1. HfNbVTe6 (space group No. 156): rev-vdW-DF2 calculated density 7.461 g cm⁻³, mean NN distance 2.798 Å, unit-cell parameter a 3.759 Å, c-axis lattice parameter 19.79 Å, mean distance between the niobium site and the 6 closest atoms 2.819 Å
2. NpPt (space group Cmcm), +2% biaxial strain in the (001) plane: PBEsol DOS near E_F (about ±0.2 eV) 3.926 states/eV per atom, average Fermi velocity 0.994 10⁵ m/s, electron spin polarization in an energy window around E_F 84.85 %, maximum local spin moment 3.397 Bohr magnetons, half-trace of the in-plane stress tensor (compression negative) 1.700 GPa
3. CuAuBiSn2 (space group No. 156): HSE06 calculated bandgap 0.0 eV
4. Zn2WO4 (space group No. 15): PBEsol m_h* (harmonic average over directions) 0.440 m₀